Calculated properties

r2SCAN+rVV10 predicts that the band of the torsion of OH bonded to Hf (one mode per cell) at the reacting site after the step Hf-O-H* + Ti(OMe)4 → Hf-O-Ti(OMe)3* + MeOH (earlier: HfCl4 binds at O-H and loses Cl as HCl, then H2O replaces the grafted group's Cl with OH, releasing HCl (three times)) on α-cristobalite SiO2(101) slab bearing 4.9 single silanols (≡Si-OH) per square nanometer of surface (1.6 nm² cell) (remark: not checked against measurements; the product may have lower forms; less sure, as it couples to atoms that were held) has a surface-normal component of the infrared intensity per cell of 6.1 km/mol.